DFT results

Compound, Symmetry, System, Functional, "Instantaneous m_loc along one axis (DMFT, frontier bands) [μ_B]"
Li2RhO3, C2/m, "u: 2.7, bands: r2scan, kelvin: 600", r²SCAN+DMFT on the frontier bands at 600 K with U = 2.7 eV, 1
K2NbSe3, P63/mcm, "bands: r2scan, kelvin: 600", r²SCAN+DMFT on the frontier bands at 600 K, 1
Y2Mo2O7, I41/a, "u: 3.1, j: 0.32, bands: r2scan, kelvin: 600", r²SCAN+DMFT on the frontier bands at 600 K with U = 3.1 eV and J = 0.32 eV, 1.98
pyrochlore Y2V2O7, -, "bands: r2scan, kelvin: 600", r²SCAN+DMFT on the frontier bands at 600 K, 1
AlVO3, R-3, -, r²SCAN+DMFT on the frontier bands at 600 K, 1.99
RuNbO4, I41md, "bands: r2scan, kelvin: 600", r²SCAN+DMFT on the frontier bands at 600 K, 1
Ca2CrTiO6, P21/c, "bands: r2scan, kelvin: 600", r²SCAN+DMFT on the frontier bands at 600 K, 1.99
KTiTe2, R-3m, "j: 0.0, bands: r2scan, kelvin: 600", r²SCAN+DMFT on the frontier bands at 600 K with J = 0 eV, 1
MoOCl2, Immm, -, r²SCAN+DMFT on the frontier bands at 600 K, 1.3
Na2NbSe3, P63/mcm, "bands: r2scan, kelvin: 300", r²SCAN+DMFT on the frontier bands at 300 K, 1.02
VO2(R), -, "bands: r2scan, kelvin: 600", r²SCAN+DMFT on the frontier bands at 600 K, 1.02
CuF3, R-3c, "bands: r2scan, kelvin: 600", r²SCAN+DMFT on the frontier bands at 600 K, 1.98
NaTiSe2, R-3m, "u: 3.8, j: 0.53, bands: r2scan, kelvin: 760", r²SCAN+DMFT on the frontier bands at 760 K with U = 3.8 eV and J = 0.53 eV, 1